First-principles data

compound, space group, case, theory, remark, result
m-hafnium dioxide, -, "defect pair of an oxygen interstitial and sulfur at the oxygen position (Oᵢ–S_O), charge -2, on the O site with 3 Hf at 2.04 to 2.14 Å, atom: O with 3 Hf at 2.10 to 2.18 Å, 4 O at 2.35 to 2.62 Å and 1 S at 2.70 Å, part of the defect", DFT-r2SCAN, -, ground-state partial charge on oxygen from Bader analysis -1.29 e
low-cristobalite SiO₂ (101) facet terminated by single silanols at 4.9/nm², -, "surface O atom (bonded to H and Si, and to In of the adsorbate; donating an H bond to O; 0.1 Å below the adsorbate-free surface's top heavy atom) beside the adsorbed product of the step O-H* + InMe3 → O-InMe2* + CH4, 0.61 nm⁻² coverage", r2SCAN on r2SCAN+rVV10 geometries, the product may have lower forms, initial-state Bader charge of O (no core hole) -1.47 e; q_Bader(O) with the core hole (hole charge included) -0.90 e
C-type yttrium(III) oxide, -, "defect pair of an oxygen interstitial and a hydrogen interstitial defect (Oᵢ–Hᵢ), charge +1, atom: O with 1 O at 1.48 Å and 3 Y at 2.21 to 2.35 Å, bonded to the defect's own O", DFT-r2SCAN, -, ground-state partial charge on oxygen from Bader analysis -0.80 e; O Bader charge variation ΔQ with respect to the perfect lattice 0.67 e
bare α-Al2O3(0001), -, "surface O atom (bonded to 2 Al, and to Si of the adsorbate; 0.4 Å above the adsorbate-free surface's top heavy atom) beside reacted SiMe3F (split into C2H6FSi (on Al and O) and CH3 (on Al)), coverage 0.73 per nm²", r2SCAN on r2SCAN+rVV10 geometries, other products may be lower, initial-state Bader charge of O (no core hole) -1.67 e; q_Bader(O) with the core hole (hole charge included) -0.97 e
bare Ta(110), -, "O atom (in OH; bonded to H, and to 3 Ta of the surface) of reacted acetic acid (split into C2H3O (on Ta) and OH (on Ta)), coverage 0.81 per nm²", r2SCAN on r2SCAN+rVV10 geometries, other products may be lower, initial-state Bader charge of O (no core hole) -1.38 e; q_Bader(O) with the core hole (hole charge included) -0.95 e; adsorbate's uptake of Bader electrons in response to core ionisation (overstates the charge transfer) 0.45
tetragonal SrTiO3, I4/mcm, "vacancy of O, charge +2, on the O site with 2 Ti at 1.96 Å and 4 Sr at 2.76 Å, atom: O with 2 Ti at 1.93 to 2.00 Å and 4 Sr at 2.67 to 2.98 Å, 2.6 Å from the defect", DFT-r2SCAN, -, ground-state partial charge on oxygen from Bader analysis -1.31 e; O Bader charge variation ΔQ with respect to the perfect lattice 0.00 e
hydroxylated wurtzite ZnO(0001) surface with 5.6 OH per nm² in bridge sites, -, "O atom (in ClMoO2; bonded to Mo, and to Zn of the surface) of the adsorbed product of the step O-H* + MoO2Cl2 → O-MoO2Cl* + HCl, 0.92 nm⁻² coverage", r2SCAN on r2SCAN+rVV10 geometries, the slab has an unscreened polarization field; the product may have lower forms, initial-state Bader charge of O (no core hole) -1.01 e
bare (010)-oriented β-Ga₂O₃ surface, -, "O atom (in ClMoO2; bonded to Mo) of the adsorbed product of the step MoO2Cl2 → MoO2Cl* + Cl*, 0.73 nm⁻² coverage", r2SCAN on r2SCAN+rVV10 geometries, "the surface is metastable, as it has a lower form; the product may have lower forms", initial-state Bader charge of O (no core hole) -0.75 e
m-zirconium oxide, -, "cadmium at the zirconium position (CdZr), defect charge of 0", DFT-r2SCAN, -, "O QTAIM charge (single atom, 2.2 Å from the defect centre, lower-valued of 2 site types there) -1.32 e; average Bader charge of 2 O atoms 2.2 Å from the defect center (higher-valued of 2 types at that distance) -1.25 e; 2-atom average of the O net atomic charge (Bader) at 2.3 Å from the defect center -1.33 e; Bader partial charge q on one oxygen atom lying 2.4 Å from the defect center -1.33 e; Bader partial charge q on one oxygen atom lying 3.1 Å from the defect center -0.70 e; 2-atom average of the Zr net atomic charge (Bader) at 3.4 Å from the defect center 2.66 e"
pristine cobalt (0001) substrate, -, "O atom (in CH3O2S; bonded to S, and to Co of the surface) of reacted MeSO3H (split into CH3O2S (on Co) and OH (on Co)), 1.19 nm⁻² coverage", r2SCAN on r2SCAN+rVV10 geometries, other products may be lower, initial-state Bader charge of O (no core hole) -1.28 e; q_Bader(O) with the core hole (hole charge included) -0.79 e; adsorbate's uptake of Bader electrons in response to core ionisation (overstates the charge transfer) 0.61
"O-covered Mo(110) (0.50 ML, threefold sites, 2×1)", -, "O atom (bonded to C, and to 2 Mo of the surface) of intact adsorbed tBuCOOH, 0.89 nm⁻² coverage", r2SCAN on r2SCAN+rVV10 geometries, -, initial-state Bader charge of O (no core hole) -1.26 e; q_Bader(O) with the core hole (hole charge included) -0.78 e; adsorbate's uptake of Bader electrons in response to core ionisation (overstates the charge transfer) 0.53
"fluorinated rutile SnO₂(110) surface (4.7 terminal F/nm², 4.7 bridging F/nm²)", -, surface O atom (bonded to 3 Sn; 3.3 Å below the surface's top heavy atom; one of 6 alike), r2SCAN on r2SCAN+rVV10 geometries, -, initial-state Bader charge of O (no core hole) -1.29 e; q_Bader(O) with the core hole (hole charge included) -0.80 e
beta-silicon nitride, "P6₃/m, #176", "defect pair of phosphorus at the silicon position and oxygen at the nitrogen position (PSi–ON), charge -2, on the N site with 3 Si at 1.73 Å, atom: O with 2 Si at 1.63 Å, part of the defect", DFT-r2SCAN, -, ground-state partial charge on oxygen from Bader analysis -1.63 e
"(2×2)-O/Ru(0001) (0.25 ML, hcp hollow)", -, "O atom (bonded to O, and to Ru of the surface) of intact adsorbed O2, 0.99 nm⁻² coverage", r2SCAN on r2SCAN+rVV10 geometries, "at best metastable, as a reacted form is lower", initial-state Bader charge of O (no core hole) -0.40 e; q_Bader(O) with the core hole (hole charge included) -0.32 e; adsorbate's uptake of Bader electrons in response to core ionisation (overstates the charge transfer) 0.83
wurtzite beryllia, "P6₃mc, #186", "oxygen monovacancy (VO), charge -2, atom: O with 3 Be at 1.54 to 1.60 Å, 2.9 Å from the defect", DFT-r2SCAN, leaves out electrons in basins with no nucleus, ground-state partial charge on oxygen from Bader analysis -1.72 e; O Bader charge variation ΔQ with respect to the perfect lattice 0.00 e
NiAl, Pm-3m, "O off-centre on a vacant Ni site, CsCl type structure, 108-site supercell", DFT-r2SCAN, -, partial charge on oxygen from Bader analysis -1.71 e; d_min(O-Al) 1.98 angstrom; O off-site displacement 1.17 angstrom; coordination number of O 5; defect relaxation volume 0.8 Å^3; minimum principal value of the elastic dipole tensor P_ij 0.3 eV
clean RuAl(110) surface, -, "O atom (bonded to 2 Al and 2 Ru of the surface) of reacted NO (split into N (on Al and Ru) and O (on Al and Ru)), 1.00 nm⁻² coverage", r2SCAN on r2SCAN+rVV10 geometries, other products may be lower, initial-state Bader charge of O (no core hole) -1.44 e; q_Bader(O) with the core hole (hole charge included) -0.93 e; adsorbate's uptake of Bader electrons in response to core ionisation (overstates the charge transfer) 0.52
InGaZnO4, P2/m, "W on In's site next to a vacancy of Zn, Ga and Zn ordered in rows, charge +1, on the In site with 6 O at 2.17 to 2.23 Å", DFT-r2SCAN, -, 2-atom average of the O net atomic charge (Bader) at 3.1 Å from the defect center -1.27 e; Bader partial charge q on one oxygen atom lying 3.2 Å from the defect center -1.27 e; Bader partial charge q on one oxygen atom lying 3.6 Å from the defect center -1.25 e; Bader partial charge q on one oxygen atom lying 3.7 Å from the defect center -1.28 e; Bader partial charge q on one oxygen atom lying 4.1 Å from the defect center -1.30 e; Bader partial charge q on one oxygen atom lying 4.2 Å from the defect center -1.30 e
(010)-oriented monoclinic HfO₂ between two (001)-oriented TiN electrodes with O added at an areal density of 3.7 nm⁻², -, O atom (bonded to 4 Hf at 2.05 to 2.22 Å; 2.6 Å from the defect's centre; 4.5 Å into the monoclinic HfO2(010) from the electrode's outer plane) at interstitial O (2.0 Å into the monoclinic HfO2(010) from the electrode's outer plane) in a stack, DFT-r2SCAN, one small model of the interface; includes a wider rearrangement of the stack, ground-state atoms-in-molecules (AIM) charge on O -1.38 e; electron gain Δn at the core-hole site (bands within ~1 eV of E_F) 0.00
anatase TiO₂(001) hydroxylated to 4.7 terminal OH groups/nm², -, "surface O atom (bonded to Mo of the adsorbate; 3.0 Å above the adsorbate-free surface's top heavy atom) beside reacted MoF6 (split into F5MoO (with O from the slab, on Ti) and F (on Ti)), 0.78 nm⁻² coverage", r2SCAN on r2SCAN+rVV10 geometries, the real surface's full reconstruction is left out; other products may be lower, initial-state Bader charge of O (no core hole) -0.67 e
"TiSi₂(001) (Strukturbericht C54, clean surface)", -, "O atom (bonded to Si and Ti of the surface) of adsorbed atomic O, 0.64 nm⁻² coverage", r2SCAN on r2SCAN+rVV10 geometries, "the thin slab distorts; the surface is metastable, as it has a lower form", initial-state Bader charge of O (no core hole) -1.43 e; q_Bader(O) with the core hole (hole charge included) -0.91 e; adsorbate's uptake of Bader electrons in response to core ionisation (overstates the charge transfer) 0.48
AlN(101̄0) with one NH₂ on each surface Al atom and one H on each surface N atom, -, "O atom (in ClMoO2; bonded to Mo; accepting an H bond from N; one of 2 alike) of the adsorbed product of the step N-H* + MoO2Cl2 → N-MoO2Cl* + HCl, 1.08 nm⁻² coverage", r2SCAN on r2SCAN+rVV10 geometries, the product may have lower forms, initial-state Bader charge of O (no core hole) -0.94 e; q_Bader(O) with the core hole (hole charge included) -0.62 e; adsorbate's uptake of Bader electrons in response to core ionisation (overstates the charge transfer) 0.38; range (max − min) of O 1s shifts over like atoms in the initial-state approximation 0.32 eV